formula & space group & method & remark & result \\
\hline
V$_{4}$SnSiC$_{2}$ & P$\bar{6}$m2 & DFT-r2SCAN & - & ΔE$_{f}$ -0.5 eV/atom \\
Sr$_{2}$LaIrO$_{6}$ & R$\bar{3}$ & DFT-HSE06 & - & theoretical band gap 1.1 eV \\
V$_{2}$MoB$_{2}$ & P4/mbm & DFT-r2SCAN & metallic, and in good metals electrons carry most of the heat & ratio of bulk modulus to shear modulus 1.40; longitudinal acoustic velocity 8.86 km s⁻¹; v$_{t}$ 5.36 km s⁻¹; average acoustic velocity 5.92 km s⁻¹; T$_{Debye}$ 809 K; κ$_{min}$ 2.3 W/(m K) \\
RhNbO4 & I41md & DFT-r2SCAN & - & effective hole mass parallel to the ab plane 1.6 m_e; hole effective mass along the c axis 1.4 m_e \\
Sr$_{2}$NbN$_{3}$ & C2/c & DFT-r2SCAN & - & mean atoms-in-molecules (AIM) basin volume for Sr 18.3 Å^3; mean atoms-in-molecules (AIM) basin volume for Nb 11.8 Å^3; mean atoms-in-molecules (AIM) basin volume for N 18.9 Å^3 \\
W4PCl11 & P1 & r²SCAN+U+rVV10 & - & P–Cl nearest-neighbor distance 2.04 Å; W–Cl nearest-neighbor distance 2.45 Å \\
Na$_{2}$LaAcS$_{4}$ & P2/m & r²SCAN+rVV10 & - & electron effective mass m$_{n}$* (density of states) 0.82 m_e; effective conduction band density of states (300 K) 1.9e+19 cm⁻³; energy separation between the two lowest conduction bands 0.07 eV; hole effective mass 1.8 m_e; density-of-states mass m$_{d}$* for holes 6.2 m_e; N$_{v}$ at 300 K 3.9e+20 cm⁻³ \\
Ag2CuSnSe3S & Cm & r²SCAN+rVV10 & - & B$_{0}$ 62 GPa \\